{"formula": "F-43m BP containing 6.7×10²⁰ cm⁻³ of Sn_B defects (1.56% of B sites)", "case": "periodic array of neutral dopants, at the undoped r2SCAN lattice, no spin-orbit coupling", "xc": "HSE06 on r²SCAN geometries", "remark": "not checked against measurements", "Fermi level above the conduction band edge (undoped host with as many electrons in jellium) [eV]": 0.201}